{"formula": "monoclinic HfTeO5", "sg": "No. 15", "case": "start: r²SCAN", "xc": "GW (G0W0@r²SCAN)", "theoretical VBM–CBM gap [eV]": 4.64}
{"formula": "monoclinic Cd2HgTe3", "sg": "No. 9", "xc": "r²SCAN+rVV10", "mass density [g/cc]": 6.46, "E_compound − E_competing phases [meV/atom]": 4, "cohesive energy (E_coh) [eV/atom]": 2.21}
{"formula": "monoclinic RuLaGe2", "sg": "No. 11", "case": "(001)-oriented surface", "xc": "r2SCAN meta-GGA", "E_vac − EF [eV]": 4.24}
{"formula": "orthorhombic Na5AsSe4Br2", "sg": "No. 38", "xc": "r²SCAN+rVV10", "volume [Å³ per atom]": 27.9}
{"formula": "Sr4SiAs4", "sg": "P-43n", "xc": "r²SCAN+rVV10", "volume [Å³ per atom]": 28.5}
{"formula": "tetragonal ZnBeGe2As4", "sg": "No. 121", "case": "temperature: 750", "xc": "r²SCAN+rVV10", "remark": "without scattering by electrons", "highest principal lattice thermal conductivity (LTC) at 750 K from an r2SCAN phonon BTE calculation [W/m-K]": 11.29, "Tr(κL)/3 of the isotopically pure material at 750 K (BTE, r2SCAN functional) [W/m-K]": 10.57, "κph,a (750 K, r2SCAN BTE) [W/m-K]": 11.29, "b-axis lattice thermal conductivity at 750 K from the Boltzmann transport equation with r2SCAN [W/m-K]": 11.29, "lattice thermal conductivity along the c axis at 750 K (BTE, r2SCAN) [W/m-K]": 8.65}
{"formula": "orthorhombic Sn2Zr", "sg": "No. 70", "xc": "r2SCAN meta-GGA", "theoretical VBM–CBM gap [eV]": 0.00}
{"formula": "monoclinic AuBr2", "sg": "No. 12", "xc": "r²SCAN+rVV10", "remark": "with spin-orbit coupling", "E_compound − E_competing phases [meV/atom]": 54}
{"formula": "orthorhombic Hg5Ac2", "sg": "No. 63", "xc": "r2SCAN meta-GGA", "enthalpy of formation [eV/atom]": -0.50}
{"formula": "cubic Hg7Na", "sg": "No. 225", "xc": "anisotropic Eliashberg theory in PBEsol", "remark": "relaxed again to a volume 9% smaller than its try's", "anisotropic Eliashberg Tc [K]": 3.2}
{"formula": "rhombohedral In3Te4", "sg": "No. 166", "xc": "r²SCAN+rVV10", "plasma frequency along the a axis [eV]": 3.76, "unscreened plasma frequency along b [eV]": 3.76, "plasma frequency along the c axis [eV]": 1.62, "maximum plasma frequency over all directions [eV]": 3.76}
{"formula": "tetragonal InZn2CuSe4", "sg": "No. 121", "xc": "AMSET without the carriers' screening of phonons (r²SCAN's bands fitted to HSE06's, with spin-orbit coupling)", "relative contribution of polar optical phonons to electron scattering in the pure crystal at 600 K [%]": 96, "AMSET peak σS² along the most favourable axis divided by σS² along the least favourable axis at equal n-type doping and 600 K": 1.1, "peak n-type thermoelectric power factor S²σ at 600 K along the most favorable axis, from AMSET [μW/(cm K²)]": 5.9, "AMSET n-type conductivity at 600 K for n = 10¹⁹ cm⁻³ [S/cm]": 271, "electron mobility at n = 10¹⁹ cm⁻³ and 600 K (AMSET) [cm2/V·s]": 169}
{"formula": "tetragonal ordered CdTe0.5S0.5", "sg": "No. 115", "case": "(001)-oriented surface", "xc": "r²SCAN+rVV10", "E_surf [J m-2]": 0.54}
{"formula": "beta-zinc molybdenum oxide", "xc": "Boltzmann equation in r²SCAN", "coherence fraction κC/(κP + κC) at 300 K from r2SCAN BTE calculations [%]": 12.23, "max/min LTC anisotropy at 300 K (DFT-r2SCAN + BTE)": 2.90, "minimum over directions of the r2SCAN lattice thermal conductivity (LTC) at 300 K [W/m-K]": 1.86, "mean relative phonon linewidth at 300 K (BTE, r2SCAN) [%]": 3.15, "r2SCAN BTE lattice thermal conductivity at 300 K, averaged over x, y and z [W/m-K]": 3.58}
{"formula": "cubic Ga4Mn", "sg": "No. 229", "xc": "r2SCAN meta-GGA", "volume [Å³ per atom]": 17.3}
{"formula": "monoclinic trivanadium tetrasulfide", "sg": "No. 12", "xc": "r2SCAN meta-GGA", "bulk modulus B [GPa]": 84}
{"formula": "orthorhombic Mo2GdSiC", "sg": "No. 63", "xc": "r2SCAN meta-GGA", "mass density [g/cc]": 7.92, "E_compound − E_competing phases [meV/atom]": 18, "cohesive energy (E_coh) [eV/atom]": 5.97, "DOS at EF [per eV per atom]": 0.44}
{"formula": "Bi2WO6", "sg": "Pca21", "case": "temperature: 300", "xc": "r2SCAN meta-GGA", "lattice thermal conductivity along the c axis at 300 K (BTE, r2SCAN) [W/m-K]": 2.39}
{"formula": "monoclinic Zr2Sc3N4", "sg": "No. 12", "case": "(010)-oriented surface", "xc": "r2SCAN meta-GGA", "E_vac − EF [eV]": 2.59}
{"formula": "cubic AlGd3O", "sg": "No. 221", "xc": "r²SCAN+rVV10", "phonon mean free path at 50% cumulative lattice thermal conductivity at 300 K (BTE, r2SCAN) [nm]": 32.5, "4-phonon to total scattering rate ratio for heat-carrying modes (phonon BTE, r2SCAN, 300 K) [%]": 11.6}
{"formula": "monoclinic MoLaO4", "sg": "No. 15", "xc": "r²SCAN+rVV10", "bulk modulus B [GPa]": 135}
{"formula": "orthorhombic NbSrO3", "xc": "r2SCAN meta-GGA", "difference in %R between polarizations (λ = 633 nm) [points]": 5, "mean interband contribution to Im ε between 800 and 2500 nm": 0.3, "⟨σ_abs⟩/V over the 700–1350 nm band for a small sphere in H₂O [μm² per μm³]": 51.9, "⟨σ_abs⟩/V over the 400–700 nm band for a small sphere in H₂O [μm² per μm³]": 10.2}
{"formula": "rhombohedral Ga3S", "sg": "No. 166", "xc": "r²SCAN+rVV10", "bulk modulus B [GPa]": 66}
{"formula": "tetragonal niobium monophosphide", "sg": "No. 109", "xc": "r2SCAN meta-GGA", "attenuation length at a wavelength of 30.4 nm from time-dependent DFT [nm]": 9.2, "attenuation length at a wavelength of 58.4 nm from time-dependent DFT [nm]": 12.7, "reflectance at a wavelength of 30.4 nm from time-dependent density functional theory [%]": 2.28, "reflectance at a wavelength of 58.4 nm from time-dependent density functional theory [%]": 36.7}